W5Zr4Ta [P4/mmm, no. 123]
functional: HSE06
formation energy per atom: 0.3 eV atom⁻¹

Ti2S3Te [P3m1], at 4 GPa
functional: rVV10
volume: 20 Å³/atom

Ni3Sr4Sb [Pmm2, no. 25]
functional: HSE06
calculated energy gap: 0.0 eV

C8H8I4 [P2_1/c, no. 14], under uniaxial strain of +1% in the [010] direction
functional: r2SCAN+D3(BJ)
hole eff. mass (directional harmonic avg.): 1.287 mₑ

Al12Pt3Co [P4/mmm, no. 123], (001) in-plane biaxial strain of -2.25%
functional: r2SCAN
εzz (z normal to the (001) plane): 1.555 %

VNiGe [P-6m2]
functional: r2SCAN
reflectance at 589 nm: 47.44 %
refractive index at 589 nm: 3.553
refractive index at 193 nm: 1.870
optical extinction coefficient at a wavelength of 193 nm: 2.148

rhombohedral graphite (C) [R-3m], +0.5% uniaxial strain along [11-20]
functional: rev-vdW-DF2
calculated energy gap: 0.0 eV
expt.: unstrained C (phase not stated): band gap 5.5 eV (293 K, insulating carbon)

IrRb2Cl2Br4 [I4/mmm, no. 139]
functional: PBEsol
volume: 29 Å³/atom

Sn2IrLiO6 [R3, no. 146]
functional: MACE-MPA-0 (machine-learned potential)
formation energy per atom: -1.5 eV atom⁻¹

Ti7Ga2O6 [C2/m]
functional: PET-OMat-S (machine-learned potential)
lowest optical-branch frequency at the BZ center (negative for an imaginary mode): 117.1 cm-1

MnV4 [I4/m, no. 87]
functional: WC
electronic density of states near the Fermi level (within about 0.2 eV): 1.094 states/eV per atom

Ti2WCr3C6 [C2/m, no. 12], under uniaxial strain of -3% in the [010] direction
functional: PBEsol+DMFT
largest persistent d-electron local moment in the paramagnet: 0.927 μB
largest instantaneous d-shell magnetic moment: 2.096 μB
QP mass enhancement: 1.846